1. Ga₂Ir₂Sc (I4/mmm, no. 139), fixed LaIr₂Ga₂ cell: HSE06 (remark: without LO-TO splitting) highest-frequency Γ mode without LO–TO splitting 236 cm^-1